Simulation summary

At the r2SCAN meta-GGA level, strontium peroxide (P1, No. 1) shows a heat of formation of -1.86 eV per atom. As measured, SrO2 (I4/mmm) has a formation enthalpy of -633.4 kJ/mol (298 K).

According to r2SCAN+U, Mn2TiO6 (P42/mnm) has a heat of formation of -2.31 eV per atom.

According to r2SCAN meta-GGA, IrBe2O4 (I-42d, No. 122) has a heat of formation of -1.78 eV per atom.

According to DFT (PBEsol), Ir2ReO6 (P42/mnm) has a heat of formation of -1.08 eV per atom.

At the r2SCAN meta-GGA level, AlZnRhSc (F-43m, No. 216) shows a heat of formation of -0.66 eV per atom.

According to r2SCAN+rVV10, V3Te2Se (Pmma, No. 51) has a heat of formation of -0.76 eV per atom.

According to r2SCAN meta-GGA, CoSr5P4 (P-1, No. 2) has a heat of formation of -1.09 eV per atom.

At the r2SCAN meta-GGA level, IrCr (P-6m2, No. 187) shows a heat of formation of -0.14 eV per atom.

At the r2SCAN meta-GGA level, V3In2Sn5 (P-1) shows a heat of formation of -0.05 eV per atom.

According to r2SCAN meta-GGA, CsRbSrSi4 (P21) has a heat of formation of -0.22 eV per atom.

At the r2SCAN meta-GGA level, Ga2Cr6GeCN2 (Cmcm, No. 63) shows a heat of formation of -0.33 eV per atom.

At the r2SCAN meta-GGA level, SnCuV2 (C2/m, No. 12) shows a heat of formation of -0.05 eV per atom.

According to r2SCAN+rVV10, VTa2 (Cmmm, No. 65) has a heat of formation of -0.01 eV per atom.

At the r2SCAN meta-GGA level, LuMn4Si2 (P42/mnm) shows a heat of formation of -0.45 eV per atom.

According to DFT (PBEsol), Pd4Ni2Y (Cmmm, No. 65) has a heat of formation of -0.45 eV per atom.

According to r2SCAN+rVV10, AsTeCl (R3m, No. 160) has a heat of formation of -0.40 eV per atom.

At the r2SCAN+rVV10 level, MgAuInSe2 (P-3m1) shows a heat of formation of -0.78 eV per atom.

According to r2SCAN+rVV10, Pb2PdSe (R-3m, No. 166) has a heat of formation of -0.28 eV per atom.

At the r2SCAN+rVV10 level, Ir3O7 (C2/c, No. 15) shows a heat of formation of -0.85 eV per atom.

According to r2SCAN meta-GGA, Zr3GaN5 (Cmc2_1, No. 36) has a heat of formation of -1.48 eV per atom.

According to r2SCAN+rVV10, Au2CuGeP2 (Pc, No. 7) has a heat of formation of -0.08 eV per atom.

At the r2SCAN meta-GGA level, tungsten dinitride (Fd-3m, No. 227) (non-spin-polarized) shows a heat of formation of -0.30 eV per atom.

According to r2SCAN+U, Zn2Ti2O5 (C2/m) has a heat of formation of -2.54 eV per atom.

At the r2SCAN meta-GGA level, CoY2LiC2 (P4_2/mnm, No. 136) shows a heat of formation of -0.24 eV per atom.